Computed values

Compound & Symmetry & Functional & Result \\
\hline
Ga2NP & P-4m2 & PET-OMAD-S (machine-learned potential) & V/N 15.4 Å^3/atom \\
HfO2 & P42/nmc & MACE-MPA-0 (machine-learned potential) & ΔE relative to Pca21 22.08 meV per atom \\